formula  symmetry  system  theory  remark  result
Pd2Ga2Al  -  (10-10) slab, with a thickness of about 11 Å, orientation given in the ordered crystal's own axes  r²SCAN  -  N(E) within ~0.2 eV of E_F 0.367 states/eV per atom
ZrPtPdIn  F-43m  -  PBEsol  -  N(E) within ~0.2 eV of E_F 0.631 states/eV per atom; mean Fermi velocity ⟨v_F⟩ 4.403 10⁵ m/s; polycrystalline shear modulus in the Voigt-Reuss-Hill approximation 32.37 GPa; E_Hill 91.34 GPa; C11 184.4 GPa; C12 163.4 GPa
CoPt5Ni4  P4/mmm  (110)-oriented surface, slab thickness = 5.7 Å  AM05  -  N(E) within ~0.2 eV of E_F 1.631 states/eV per atom; near-E_F spin polarization -45.52 %; largest atomic spin magnetic moment 2.053 Bohr magnetons
ScTiAg4  P4/mmm  (101)-oriented surface, slab thickness = 12.8 Å  HSE12  -  N(E) within ~0.2 eV of E_F 0.249 states/eV per atom; near-E_F spin polarization -4.92 %; largest atomic spin magnetic moment 1.562 Bohr magnetons
Co3Cu5  R-3m  (11-20) surface, 4.9 Å film  r²SCAN  -  N(E) within ~0.2 eV of E_F 0.504 states/eV per atom; near-E_F spin polarization -29.97 %; largest atomic spin magnetic moment 2.133 Bohr magnetons
TaRu5Si4  P4/mmm  -  SOGGA  doubtful  N(E) within ~0.2 eV of E_F 0.334 states/eV per atom
CaY2O2  I4/mmm  (100)-oriented surface, slab thickness = 3.9 Å  PBEsol  doubtful  N(E) within ~0.2 eV of E_F 0.988 states/eV per atom
ordered InAs0.2Sb0.8  R-3m  -  HSE12s  -  N(E) within ~0.2 eV of E_F 0.532 states/eV per atom
MgAgSn  F-43m  -  LDA  -  N(E) within ~0.2 eV of E_F 0.346 states/eV per atom; mean Fermi velocity ⟨v_F⟩ 10.21 10⁵ m/s
Fe4Pt2Pd3  C2/m  -  LDA  -  N(E) within ~0.2 eV of E_F 0.814 states/eV per atom; near-E_F spin polarization -54.58 %; largest atomic spin magnetic moment 2.910 Bohr magnetons
LaPdZn2Si  Imm2  (010) surface, 8.6 Å film  HSE06  doubtful  N(E) within ~0.2 eV of E_F 0.402 states/eV per atom
Sr2Ni3  P-3m1  (11-20)-oriented surface, slab thickness = 8.1 Å  r²SCAN  -  N(E) within ~0.2 eV of E_F 1.138 states/eV per atom
LaNi2GeN  Cmcm  (100)-oriented surface, slab thickness = 3.7 Å  r²SCAN  -  N(E) within ~0.2 eV of E_F 0.565 states/eV per atom
YZn2Ga2  P4/nmm  -  r²SCAN  -  N(E) within ~0.2 eV of E_F 0.218 states/eV per atom
Co2PtCu2  Immm  (110)-oriented surface, slab thickness = 4.2 Å  PBEsol  -  N(E) within ~0.2 eV of E_F 0.962 states/eV per atom; near-E_F spin polarization -61.39 %; largest atomic spin magnetic moment 1.821 Bohr magnetons
Pt4S3Se3Te2  Cm  sheet, 2 layers  rVV10  -  N(E) within ~0.2 eV of E_F 0.259 states/eV per atom
Mn2Al  I4/mmm  (101)-oriented surface, slab thickness = 10.5 Å  PBEsol  doubtful  N(E) within ~0.2 eV of E_F 1.245 states/eV per atom
ZrNiCuAl  P-6m2  (11-20)-oriented surface, slab thickness = 4.1 Å  r²SCAN  -  N(E) within ~0.2 eV of E_F 0.703 states/eV per atom
SrCoRuGe2  I-4m2  (100)-oriented surface, slab thickness = 4.1 Å  PBEsol+SOC  -  N(E) within ~0.2 eV of E_F 0.990 states/eV per atom; largest atomic spin magnetic moment 1.218 Bohr magnetons; maximum absolute site-resolved orbital moment m_orb 0.110 Bohr magnetons
BaPdP  P63/mmc  (11-20)-oriented surface, slab thickness = 6.2 Å  r²SCAN  -  N(E) within ~0.2 eV of E_F 0.841 states/eV per atom
Zr2TiTe6  C2/m  two-dimensional crystal, 2L  r²SCAN+D3(BJ)  -  N(E) within ~0.2 eV of E_F 0.281 states/eV per atom
Zr4WZn3  P4/mmm  (110)-oriented surface, slab thickness = 7.1 Å  r²SCAN+SOC  -  N(E) within ~0.2 eV of E_F 1.079 states/eV per atom
Sr5Ca2  C2/c  (001) surface, 15.9 Å film  PBEsol  -  N(E) within ~0.2 eV of E_F 1.492 states/eV per atom
V5Cr  Cmmm  (100)-oriented surface, slab thickness = 10.4 Å  HSE06  -  N(E) within ~0.2 eV of E_F 0.957 states/eV per atom